| Formula | Symmetry | Case | Method | Remark | Result |
|---|---|---|---|---|---|
| scandium palladium silicide (ScPdSi) | No. 157 | - | r²SCAN | - | mean density of states in a window of roughly ±0.4 eV centred on EF 0.494 states/eV per atom |
| nickel oxide (NiO2) | - | chlorine at the oxygen position (Cl(O)) in a sheet, 1/24 substitution | GGA-PBEsol | doubtful: differences from other cells or methods may come from unequal k-meshes, smearings or other settings | largest on-site spin moment 0.183 μB |
| Ti-Ni compound Ti3Ni4 | No. 148 | - | SOGGA11 | - | mean density of states in a window of roughly ±0.4 eV centred on EF 0.891 states/eV per atom |
| Zr-Ni-Bi compound Zr4NiBi2 | No. 140 | (101) slab, 6.9 Å slab | r2SCAN+rVV10 | - | mean density of states in a window of roughly ±0.2 eV centred on EF 0.987 states/eV per atom |
| ordered W0.75Mo0.25Se1.75Te0.25 | No. 6 | chlorine at the selenium position (Cl(Se)) (site 5 of 7), 1/28 substitution | HSE06+D3(BJ) | - | calculated widest band gap in the vicinity of the Fermi level 1.112 eV; calculated highest occupied to lowest unoccupied eigenvalue gap 0.000 eV |
| copper silver gold oxide (CuAgAu2O4) | No. 11 | - | rev-vdW-DF2 | - | average distance from Ag to its 2 nearest neighbors 2.082 Å; average distance from Cu to its 2 nearest neighbors 1.834 Å |
| CuNO3 | No. 167 | cadmium at the copper position (Cd(Cu)), 1/8 substitution | GGA-PBEsol | - | substitution energy -0.44 eV |
| Mg3Cd3S4Te2 | No. 6 | neutral cadmium-on-magnesium antisite (Cd(Mg)) (site 1 of 3), vs. pure elements, 48 atoms/cell | SevenNet-0 (machine-learned potential) | - | formation energy 1.26 eV |
| Pd-Au-Ag compound Pd5Au2Ag | No. 55 | neutral gold vacancy (V(Au)), vs. pure elements, 32 atoms/cell | OFR2 | doubtful: it includes the strain energy of another functional's geometry | formation energy 1.82 eV |
| Ba-Ca-Mg-Sn compound BaCa2Mg2Sn2 | No. 166 | (10-11) slab, 4.3 Å slab | mBEEF | - | WF 3.37 eV |
| Ni-Cu-Al compound NiCuAl | No. 63 | (010) slab, 11.7 Å slab | HSEsol | doubtful | mean density of states in a window of roughly ±0.2 eV centred on EF 0.367 states/eV per atom |
| U-Co compound UCo3 | No. 12 | rhodium at the cobalt position (Rh(Co)) (site 1 of 3), 1/27 substitution | HSE | doubtful: it includes the strain energy of another functional's geometry | substitution energy -1.00 eV |
| strontium ruthenium germanide (SrRuGe3) | No. 194 | neutral native germanium interstitial (Ge(i)), vs. pure elements, 30 atoms/cell | HSE | doubtful: it includes the strain energy of another functional's geometry | formation energy 3.23 eV |
| Cd-Ag-Al compound CdAg5Al10 | No. 8 | near pair | LDA | - | mean density of states in a window of roughly ±0.4 eV centred on EF 0.337 states/eV per atom |
| HgZnCdSSe2 | P1 | - | SG4 | - | atomic volume 25.2 Å^3/atom |
| Ca-Ga-Al compound Ca4Ga2Al | No. 166 | neutral calcium vacancy (V(Ca)) (7-fold site), vs. pure elements, 28 atoms/cell | r²SCAN | - | formation energy 1.01 eV |
| Ti4Cu3Al | P4mm | neutral Ti vacancy (site 3 of 4), 32-atom cell, from the pure elements | GGA-PBEsol | - | formation energy 2.69 eV |
| Ru-Pt-Al compound Ru3PtAl4 | No. 47 | zinc at the aluminum position (Zn(Al)) (next to 6 Al and 8 Ru), 1/16 substitution | r2SCAN+SOC | doubtful: it includes the strain energy of another functional's geometry | substitution energy 1.78 eV |
| KScRu2O6 | Imm2 | (100) surface, 11.3 Å film | BEEF-vdW | - | mean density of states in a window of roughly ±0.2 eV centred on EF 0.516 states/eV per atom; spin polarization near EF -5.36 %; largest on-site spin moment 1.316 μB |
| Rh-Sn compound RhSn4 | No. 68 | - | r2SCAN-L | doubtful: it includes the strain energy of another functional's geometry | enthalpy of formation -0.18 eV atom⁻¹ |
| Sc4AsS3 (100) | No. 139 | 13.1 Å slab | GGA-PBEsol | - | WF 3.18 eV |
| GaAl2PSb2 | No. 1 | neutral aluminum vacancy (V(Al)) (site 4 of 4), vs. pure elements, 24 atoms/cell | GGA-PBEsol | doubtful | formation energy 2.49 eV |
| Hf-Cu-Al compound HfCu2Al | No. 194 | tin at the aluminum position (Sn(Al)), 1/8 substitution | r²SCAN | - | substitution energy 0.52 eV |
| Mg2PdAu4Zn | P4/mmm | Ga substituting for Au, 1 in 16 | r2SCAN+rVV10+SOC | doubtful: it includes the strain energy of another functional's geometry | substitution energy 0.13 eV |
| Hf2Zr2SnSe10 | P-3m1 | - | r2SCAN+D3(BJ) | - | a-axis length 3.777 Å; unit-cell edge length c 30.99 Å |
| TlAsS2 | No. 2 | two-dimensional structure, 2L | SG4 | - | conduction-band effective mass 0.37 m_e |
| V-Al compound VAl5 | - | (10-10) slab, t_film ≈ 13 Å, surface ∥ parent {11-20}_hex, In replacing the outermost Al | HSE03 | doubtful | WF 4.02 eV |
| SbTe5 | No. 10 | indium at the antimony position (In(Sb)), 1/4 substitution | r²SCAN | - | mean density of states in a window of roughly ±0.4 eV centred on EF 0.404 states/eV per atom |
| Ba4As | I4/m | neutral As vacancy, 25-atom cell, Ba-rich | WC | doubtful: it includes the strain energy of another functional's geometry | formation energy 1.50 eV |
| magnesium hafnium arsenide (MgHfAs2) | No. 160 | (11-20) slab, 9.5 Å slab | r²SCAN | - | WF 4.49 eV |
| PtSSe | No. 8 | - | HISS+SOC | - | calculated direct band gap 0.915 eV |
| vanadium oxide (VO3) | No. 12 | phosphorus at the oxygen position (P(O)) (site 3 of 6), dopant: P, 8.33% | r2SCAN+D3(BJ) | - | net spin magnetisation per cell 3 μB; largest on-site spin moment 1.065 μB |